At the harmonic transition-state theory on rev-vdW-DF2 level, the reaction Ru(Me-amd)2(CO)2* → Ru(Me-amd)2(CO)* + CO* on Ru(0001) precovered with 23.9 B per nm² (1.59 nm² cell, Me-amd: N,N'-dimethylacetamidinate) (remark: this method missed its lab check on clean surfaces' barriers; the surface itself rearranges; the barrier may be too high, as the path starts above the reactants' lowest state; the search may have missed a lower arrangement of the layer; may be too fast, as any rise to the separated fragments isn't counted) shows a log10(k1/s⁻¹), forward step, T = 200 °C of -18.4, a log10(k1/s⁻¹), forward step, T = 300 °C of -13.0 and a log10(k1/s⁻¹), forward step, T = 400 °C of -9.3.